Calculated properties

| formula | symmetry | system | functional | atomic volume [Å³ per atom] |
|---|---|---|---|---|
| GaAl₂P₃ | No. 156 | external pressure of 4 GPa | LDA | 19.3 |
| CoNi₅ | No. 187 | - | OFR2 | 10.4 |